{"formula": "Mg2Nb2O9V2", "sg": "P-3c1", "xc": "r2SCAN meta-GGA", "net magnetization [μB per atom]": 0.00}
{"formula": "GeHfO8V2", "sg": "P-4m2", "case": "in the HfZr2GeO8 lattice", "xc": "GGA-PBEsol", "net magnetization [μB per atom]": 0.16}
{"formula": "Au3CdNiSe4", "sg": "P-43m", "xc": "r²SCAN+rVV10", "net magnetization [μB per atom]": 0.13}
{"formula": "BiFeO6Pb2", "sg": "Fm-3m", "case": "at 5 GPa", "xc": "GGA-PBE", "remark": "not the ground state", "net magnetization [μB per atom]": 0.29}
{"formula": "Ti2CrFeO6", "sg": "P1", "xc": "PBE+U", "net magnetization [μB per atom]": 0.00}
{"formula": "Mg4MnO5", "sg": "R-3m", "xc": "MS2", "net magnetization [μB per atom]": 0.50}
{"formula": "CuMnSb", "sg": "I-4m2", "case": "-1% uniaxial strain along [110]", "xc": "GGA-PBE", "net magnetization [μB per atom]": 0.00}
{"formula": "FeIn4MnO8", "sg": "F-43m", "case": "+1% (001) biaxial strain", "xc": "PW91", "remark": "not the ground state", "net magnetization [μB per atom]": 0.65}
{"formula": "cubic perovskite O3RuSr", "xc": "r²SCAN+rVV10", "net magnetization [μB per atom]": 0.45, "observed": "O3RuSr (orthorhombic): saturation moment per atom = 0.28 μB (low temperature)"}
{"formula": "Pt2Se6V", "sg": "P-3m1", "xc": "GGA-PBEsol", "net magnetization [μB per atom]": 0.14}
{"formula": "MnCoGe2O6", "sg": "C2/c", "xc": "PBE+U", "net magnetization [μB per atom]": 0.80}
{"formula": "TiNbO4", "sg": "P21/c", "case": "on the lattice of AlNbO4", "xc": "GGA-PBE", "net magnetization [μB per atom]": 0.11}
{"formula": "MnFe2Pd4Ni5", "sg": "Pmm2", "case": "+1% biaxial strain in the (001) plane", "xc": "GGA-PBEsol", "net magnetization [μB per atom]": 1.19}
{"formula": "Br4CoNi", "case": "atomically thin sheet, +2.25% equibiaxial in-plane strain", "xc": "DFT-LDA", "net magnetization [μB per atom]": 0.80}
{"formula": "Li2CaMn3O8", "sg": "R-3m", "xc": "r2SCAN meta-GGA", "net magnetization [μB per atom]": 0.64}
{"formula": "Ba3FeSb3", "sg": "Cmce", "xc": "GGA-PBE", "net magnetization [μB per atom]": 0.00}
{"formula": "F6KRbRh", "sg": "F-43m", "case": "uniaxially strained by +1.5% along [001], zero transverse strain", "xc": "GGA-PBEsol", "net magnetization [μB per atom]": 0.11}
{"formula": "Bi2NiO8V", "sg": "Imm2", "xc": "PBE+U", "net magnetization [μB per atom]": 0.00}
{"formula": "Zn2MnAs2O9", "sg": "I4cm", "xc": "r2SCAN meta-GGA", "net magnetization [μB per atom]": 0.21}
{"formula": "Co4NbTi", "sg": "Pmma", "xc": "DFT-LDA", "net magnetization [μB per atom]": 0.00}
{"formula": "V2Ni21B6", "sg": "Fm-3m", "xc": "GGA-PBE", "net magnetization [μB per atom]": 0.00}
{"formula": "Te2V", "case": "atomically thin sheet", "xc": "r2SCAN meta-GGA", "net magnetization [μB per atom]": 0.34}
{"formula": "hexagonal Gd2O3", "case": "-1% (0001) biaxial strain", "xc": "LDA (VWN)", "net magnetization [μB per atom]": 2.80}
{"formula": "RuCoCu2", "sg": "Fm-3m", "xc": "GGA-PBE", "net magnetization [μB per atom]": 0.76}